Simulation summary

bare Si(100)-p(2×2) surface with asymmetric dimers, one impact of a neutral 5 eV H atom, incident perpendicular to a 0 K slab, targeted 0.1 Å from the uppermost Si atom, undeflected path passing 0.10 Å from a top Si atom and 1.82 Å from one 1.4 Å below the top, depths positive below and negative above the uppermost host atom; r2SCAN molecular dynamics (remark: one trajectory, not a mean); gain in potential energy (at 10.5 fs) -1.80 eV; gain in potential energy (at 12.5 fs) -0.36 eV; gain in potential energy (at 14.7 fs) -0.01 eV; gain in potential energy (at 57.7 fs) 0.28 eV
bare Pt(111), one impact of a neutral 6.8 eV Xe atom, incident at 30° from the normal, on a line that passes 0.85 Å from Pt at the top and 1.93 Å from Pt at the top, slab at 0 K, depths below the host's highest atom, negative above it; r2SCAN molecular dynamics (remark: one trajectory, not a mean); gain in potential energy (at 1.3 fs) -0.06 eV; gain in potential energy (at 24 fs) -0.11 eV; gain in potential energy (at 44.4 fs) -0.12 eV; gain in potential energy (at 64.9 fs) 0.16 eV; gain in potential energy (at 86.4 fs) 1.41 eV; gain in potential energy (at 118.6 fs) 3.88 eV
adsorbate-free W(100), one impact of a neutral 8 eV He atom, θ = 0° from the surface normal, impact parameters b1 = 1.81 Å and b2 = 1.89 Å (both top-layer W), T_slab = 0 K, depth = 0 at the topmost host atom, negative above; r2SCAN molecular dynamics (remark: one trajectory, not a mean); gain in potential energy (at 26.5 fs) 6.41 eV; gain in potential energy (at 33.8 fs) 7.42 eV; gain in potential energy (at 45.9 fs) 4.41 eV; gain in potential energy (at 55.9 fs) 2.11 eV; gain in potential energy (at 60 fs) 1.55 eV; gain in potential energy (at 67.7 fs) 1.26 eV
α-cristobalite SiO2(101) with 4.9 F per nm², recoil ejection of O from the surface, kick 25° from the outward normal at a random open azimuth to the O atom, which has 2 O-Si bonds to the surface and lies 1.42 Å below the highest atom, 1.63 nm² cell at 0 K, one trajectory after a recoil of 14.03 eV; r2SCAN molecular dynamics; gain in potential energy (at 57.24 fs) 11.52 eV